Calculations on SnHfTe2 (P4mm, no. 99) with HSE06 yield a calculated band gap of 0.00 eV.
Calculations on a thin film exposing the (010) face of WPt$_3$Ni (about 14 Å thick (on the ordered crystal's own axes), with Au for the outermost Pt) with HSE06 yield a calculated band gap of 0.00 eV.
With HSEsol, we obtain for NiAuSn$_6$ (C2/m, No. 12) a calculated band gap of 0.00 eV.
Calculations on NaHoS$_2$ (R$\bar{3}$m, No. 166) with r2SCAN (remark: not the ground state) yield a calculated band gap of 1.51 eV.
Calculations on the (100) surface of CaCoMnGe2 (I-4m2) (3.9 Å film) with HSE06 yield a calculated band gap of 0.00 eV.
With HSE12s, we obtain for the (110) surface of Ba5Zn4Ga (P4/mmm) (11.3 Å film) a calculated band gap of 0.00 eV.
Calculations on the (10-10) surface of D019 WIr3 (P63/mmc) (19.0 Å film) with r2SCAN yield a calculated band gap of 0.00 eV.
With BEEF-vdW, we obtain for the V$_5$WRu$_4$(110) surface (P4/mmm, No. 123) (4.2 Å film) a calculated band gap of 0.00 eV.
With HSEsol, we obtain for the TiZnGa(11$\bar{2}$0) surface (P$\bar{6}$m2, No. 187) (16.7 Å film) a calculated band gap of 0.00 eV.
With PBEsol, we obtain for ZrV$_2$N (P4/nmm, No. 129) a calculated band gap of 0.00 eV.
With HSE06, we obtain for the Pt$_4$Ni$_3$Ga(100) surface (I4/mmm, No. 139) (9.6 Å film) a calculated band gap of 0.00 eV.
With HSE06, we obtain for Y4Se3STe2 (C2) a calculated band gap of 2.29 eV.
With LDA, we obtain for the Y$_3$Cu(110) surface (P4/mmm, No. 123) (4.9 Å film) a calculated band gap of 0.00 eV.
Calculations on Cs$_2$AgCoI$_5$Cl (Cm, No. 8) with M08-SO yield a calculated band gap of 3.90 eV.
With r2SCAN+rVV10, we obtain for the (0001) surface of Au2Cu3 (R-3m) (7.1 Å film) a calculated band gap of 0.00 eV.
Calculations on a thin film exposing the (110) face of WRh$_8$ (about 11 Å thick ({100} on the underlying cubic axes), with Pd for the outermost Rh) with r2SCAN yield a calculated band gap of 0.00 eV.